DFT results

r2SCAN+rVV10 gives the reaction HfCp2Cl2 → C10H9Cl2Hf* + H* (by C-H scission; HfCp2Cl2 = dichlorobis(cyclopentadienyl)hafnium) on clean Pt(111) (1.07 nm² cell) (remark: not checked against measurements; its electronic state is in doubt) a reaction energy from the separated reactants to the adsorbed products, with the surface annealed of -1.92 eV.
optB88-vdW//rev-vdW-DF2 gives the conversion of CH* + O* to OH* + C* on the Co(0001) slab (remark: the same calculation in rev-vdW-DF2 missed its lab check) an energy barrier measured from the isolated adsorbed reactants of 1.70 eV.
ωB97M-V//ωB97X-D3(BJ) gives gaseous TaCl3(dmae) (name: trichloro(2-dimethylaminoethoxo)tantalum) (remark: not checked against measurements) a first adiabatic ionization energy of 6.18 eV.
r2SCAN+rVV10 predicts that CHF3 on clean anatase TiO2(101) (coverage 0.86 per nm², intact) has a deformation energy of the surface of 0.05 eV, an energy cost of distorting the adsorbate from its free geometry to its adsorbed geometry of 0.05 eV, an adsorbate-surface interaction energy relative to the deformed fragments of -0.62 eV, a dispersion component of the adsorption energy from the nonlocal correlation functional of -0.19 eV, a ΔZPE of adsorption of 0.02 eV and a highest-frequency harmonic mode of the adsorbate of 3161 cm⁻¹.
CCSD(T)//PBE0-D3(BJ) gives the gas-phase reaction Hf(NCO)(OMe)3 → Hf(OMe)3 + NCO (remark: not checked against measurements) a bond dissociation enthalpy (BDE) at 298 K of 528.9 kJ mol⁻¹.
r2SCAN-D4//ωB97X-D3(BJ) gives the gas-phase dissociative electron attachment e⁻ + CuF(dmap) → Cu(dmap)⁻ + F (dmap: 1-dimethylamino-2-propoxo) (remark: not checked against measurements) a thermochemical onset at 0 K of 4.24 eV.
r2SCAN gives a Zn atom (bonded to 4 O; 3.67 Å from the defect) at interstitial H (charge +1; as a hydroxyl; nearest metals In at 2.6 Å, In at 2.6 Å, Zn at 3.7 Å, Zn at 3.7 Å and Zn at 3.8 Å) in reduced-density amorphous InGaZnO4 (ρ = 4.75 g cm⁻³) (remark: such values missed their lab check; a learned potential made the glass) a ⁶⁷Zn quadrupole coupling C_Q (eQV_zz/h) of -16.2 MHz and an asymmetry parameter η of the electric field gradient tensor of 0.30.
PBE0-D3(BJ)//ωB97X-D3(BJ) predicts that the gas-phase dissociative ionization e⁻ + NHMe → NMe + H⁺ + 2 e⁻ (parent molecule: methylaminyl radical) (remark: not checked against measurements) has a thermochemical onset at 0 K of 17.14 eV.
ωB97M-V/C-PCM//B3LYP-D4 gives the Zr(OH)3-NHZr(OH)3 + OH⁻ reaction in water (Zr–N cleavage, cluster model of an oxidized Zr nitride surface) (3 further explicit waters, etchant at 1 mol/L, hydrolysis) (remark: this method missed its lab check; no saddle was found, so a constrained structure stands in for it; includes the metal's uptake of water; the metal may hold too few waters; forms with a further bridge, which can be much lower, were left out) a Gibbs free energy of activation for Zr–N bond cleavage at 25 °C relative to the separated reactants of -173.7 kJ mol⁻¹.
ωB97X-D3(BJ) gives gaseous Ba(OH) (name: hydroxobarium) a Hirshfeld partial charge on barium of 0.43 e, a Hirshfeld charge of the hydroxo ligand of -0.43 e, a Hirshfeld spin population on the Ba atom of 0.99 and a Hirshfeld ρ_s(OH ligand) of 0.01.
optB88-vdW//r2SCAN+rVV10 predicts that H2 adsorbed on amorphous HfO2 (6.7 OH/nm²) after the reaction Ru(dmbd)(CO)3 → Ru(dmbd)(CO)2* + CO (1.19 nm² cell) (remark: not checked against measurements; one patch of a glass that a learned potential made; the precursor's own reaction is doubtful) has an adsorption energy for molecular (undissociated) adsorption, negative if favourable of -0.10 eV.
LC-ωPBE-D3(BJ)/SMD//B3LYP-D4 predicts that the aqueous cleavage of the Si-Cl bond of Si(OSiH3)2(OH)-Cl (a cluster model of SiO2 with leftover Cl) by water (3 further explicit waters, in pure water, an alternative to the lowest path found, direct path with no adduct) (remark: this method missed its lab check) has a Gibbs energy of activation at 25 °C taken as the largest increase from the reactants or any preceding minimum of 50.8 kJ mol⁻¹.
r2SCAN+rVV10 predicts that the etch step (*O)2Si(OH)2 + H3PO4(g) → (*O)Si(OH)2(OPO(OH)2) + *OH (H3PO4 breaking the Si-O back bond; once the site has reacted with 1 H2O) on a-SiO2 surface with OH coverage of 4.1 nm⁻² (at the Si that starts bonded to O at 1.61, O at 1.63, O at 1.63 and O at 1.63 Å, whose 1.63 Å bond breaks, 1.45 nm² cell) (remark: one patch of a glass that a learned potential made; one site of one small amorphous model; the surface is metastable, as it has a lower form; charges from the smooth valence density) has a combined Bader charge at the saddle point of the atoms originally in the gas phase of -0.06 e and a Σq_Bader (gas-derived atoms, products adsorbed) of -0.10 e.
HSE06 predicts that the V_Mg-Na_Mg associate in rock salt magnesium oxide (in the lowest form on its migration path) (remark: the pair may not be bound; a rival form or path lies close; not checked against measurements) has a lowest eigenvalue of the elastic dipole tensor in charge state -3, with the Fermi level at the VBM (positive for lattice expansion) of 13.5 eV, an intermediate principal value of the force dipole tensor (elastic dipole, positive for dilation of the crystal) in the -3 charge state, E_F at the valence band top of 13.7 eV and a most positive principal value of the elastic dipole tensor for charge state -3, Fermi level pinned at the VBM (positive for an expansive defect) of 15.7 eV.
PBE0-D3(BJ)/SMD//B3LYP-D4 predicts that Si-H bond breaking in Si(OH)3-H (etch species: HF2⁻, solvent: water) (3 further explicit waters, etchant at 1 mol/L, associative path) (remark: this method missed its lab check; the change with temperature is unreliable) has a per-bond log10 TST rate (rate in s⁻¹) for 1 M etchant at T = 80 °C of 3.3.
HSE06 gives tetragonal (P42/nmc) Hf0.5Zr0.5O2 co-doped with 6.25 at.% Lu and 6.25 at.% Ta (cation basis) (stress-free, one quasi-random Hf14Zr14Lu2Ta2O64 cell) (remark: the same calculation in r2SCAN+rVV10 missed its lab check; the tetragonal cell is distorted, and is tetragonal only on average; linear only in small fields) an ε_r^S (static, mean) of 44.9, a smallest principal value of ε_r^S (static) of 19.4, an intermediate principal clamped static permittivity ε^S of 54.7 and a highest principal component of the static clamped-strain permittivity of 60.5.
r2SCAN predicts that an O atom (bonded to 2 In and 1 Ga; 3.27 Å from the defect) at interstitial H (charge -1; as a hydroxyl; nearest metals Ga at 2.5 Å, In at 2.7 Å, In at 3.0 Å, In at 3.0 Å and In at 3.3 Å) in amorphous In-Ga-Zn oxide (In:Ga:Zn = 3:1:1) (remark: not checked against measurements; a learned potential made the glass; it may ionize in a larger cell; metals trap two of the electrons, and in HSE06 such forms are almost never as stable as charge +1; includes a lasting rearrangement of the glass; without the cell's charged background, about 0.2 eV higher per unit of positive charge; with the core hole its sign may differ) has an initial-state O 1s core-level binding energy shift relative to the O average in the defect-free film of 0.21 eV and an O 1s binding energy shift without final-state effects, relative to the same atom in the absence of the defect of -0.07 eV.
LC-ωPBE-D3(BJ)/SMD//B3LYP-D4 gives the aqueous cleavage of the Si-N bond of SiF3-NHSiH3 (a cluster model of silicon nitride) by acetic acid (3 further explicit waters, etchant at 1 mol/L, an alternative to the lowest path found, associative path) (remark: this method missed its lab check; rough, as a constrained structure stands in for a saddle; ωB97M-V's Si-N barriers are far below those from measured etch rates) a Gibbs energy of activation at 25 °C taken as the largest increase from the reactants or any preceding minimum of 51.9 kJ mol⁻¹.
r2SCAN + Boltzmann transport with electron-phonon scattering predicts that L21 Ni2ZrIn (remark: this method missed its lab check) has a phonon contribution to the electrical resistivity at 295 K of 48.1 μΩ-cm and an electron mean free path λ at 295 K, from the ρλ product and the phonon-limited resistivity of 2.21 nm.
PBE0-D3(BJ)//ωB97X-D3(BJ) gives the gas-phase dissociation GeH2F2 → GeHF2 + H (remark: not checked against measurements) a dissociation energy at 0 K of 3.39 eV.
r2SCAN-D4//ωB97X-D3(BJ) gives the gas-phase ion-pair formation e⁻ + BCl(NEtMe) → BCl⁻ + NEtMe⁺ (rearranged) + e⁻ (remark: not checked against measurements) a thermochemical onset at 0 K of 9.00 eV.
RPBE on r2SCAN geometries gives the point defect Si_N in niobium nitride (NbN) [P-6m2] (rich limits set by the pure elements or spontaneous vacancies, ignoring other compounds) (remark: not checked against measurements) a heat of solution of bulk silicon at the Nb-rich limit of 2.94 eV and a heat of solution of bulk silicon at the N-rich limit of 4.85 eV.
PBEsol ΔSCF on r2SCAN+rVV10 geometries gives an F atom (bonded to Zr of the surface; one of 2 alike) of reacted XeF2 (split into Xe (with no bond to the surface) and 2 × F (on Zr)) on hydroxylated m-ZrO2(-111) slab with 4.5 bridge-bonded OH per nm² of surface (coverage 0.75 per nm²) (remark: not checked against measurements; other products may be lower) a F 1s core-level shift with respect to Xe-bound F in gaseous XeF2 of -3.15 eV.
r2SCAN predicts that Cl on a Ru site at the Σ9 (221)[1-10] symmetric tilt grain boundary of CsCl-structured RuAl (one solute atom per 0.80 nm²) (remark: not checked against measurements) has a change in ideal work of separation per segregant atom, Rice-Wang thermodynamic model, segregant at its most favourable site on either fracture surface (negative if embrittling) of -4.00 eV, a change in work of separation per area, solute in the most favourable surface site on either side of the fracture of -0.80 J/m² and a FS segregation energy of the solute from a substitutional site in bulk RuAl, minimum-energy site on either fracture surface (negative = bound) of -5.84 eV.
HSE06 at r2SCAN's lattice predicts that the H_i-C_N associate in beta-silicon nitride (charge 0, Cs symmetry, local vibrational mode: the 2nd highest of 2, a bend or wag of H across its bond to C) (remark: may lie within the host's longitudinal optical band) has a harmonic frequency of 1170 cm⁻¹.
DD-r2SCAN predicts that the H_i-N_O associate in hexagonal lanthanum oxide [P-3m1] (in its lowest form at each charge) (remark: not checked against measurements) has an Ω_rel at q = 0 of 5.8 Å3, a slope of the defect formation energy versus biaxial strain in the (001) plane (tensile positive) for charge state 0 of -62 meV/% and a dE_f/dε (uniaxial stress ∥ [100], tensile ε > 0, q = 0) of -12 meV/%.
rev-vdW-DF2 predicts that the decomposition of surface-bound CH3C(CH)(CH3)NH2 to surface-bound CH3C(C)(CH3)NH2 and hydrogen adatom on Mo(110) (remark: not checked against measurements) has an energy change of the surface reaction, each species adsorbed on its own of -0.54 eV.
transition-state theory on r2SCAN+rVV10 predicts that the reaction Ru(tmm)(CO)3 → C7H5O3Ru* + H* (by C-H scission; Ru(tmm)(CO)3 = tricarbonyl(trimethylenemethane)ruthenium) at a full inhibitor layer of 1,2,4-triazole (bound by triazole → C2H3N3*; 3.8 per nm²), less one molecule per cell, on clean Ru(0001) (1.57 nm² cell, gas at 10 Pa) (remark: not checked against measurements; from a constrained structure, not a true saddle; the inhibitors move aside, over an unknown barrier; the top may be a constrained point on the way into the layer; with estimated vibrations) has a common logarithm of the rate coefficient for the reverse process (per second) at 250 °C of 2.0 and a log10 of the reactive sticking coefficient at 250 °C of 0.0.
PBEsol gives Al segregated to the coincidence interface between Cu(111) and Mo(110) (one solute atom per 1.11 nm², matched at 10:8 surface cells, rotated by 5.3°, Mo strained by 0.3% and -1.7%) (remark: the same calculation in r2SCAN missed its lab check; an idealized interface, with no sites tried inside the Mo; the conductor would break within itself first) a free-surface minus interface segregation energy per solute atom (Rice-Wang, negative = embrittling), with the solute on the Cu fracture surface of -0.01 eV.
r2SCAN+rVV10 gives an inhibitor layer of butanethiol (bound by BuSH + NH2* → C4H9S* + NH3) on amorphous Si2N2O with 1.7 NH2, 3.4 OH and 3.4 NH per nm² (1.18 nm² cell, 0.8 molecules per nm²) (remark: one patch of a glass that a learned potential made; the slab has a lower form; this layer may not form) a fractional surface coverage by the molecules' van der Waals spheres of 0.30, a diameter of the largest gap in the layer of 6.9 Å and an average elevation of the molecules' outermost atoms above the surface of 2.7 Å.
rev-vdW-DF2//r2SCAN+rVV10 gives BCl3 adsorbed on a free monolayer of h-BN (coverage 0.74 per nm², intact) (remark: not checked against measurements) an adsorption energy (negative if bound) of -0.34 eV.
r2SCAN gives B2 ScRu [Pm-3m] (remark: not checked against measurements) an EPC constant λ of 0.378, a transport EPC constant λ_tr of 0.348 and an ω_log of 18.0 meV.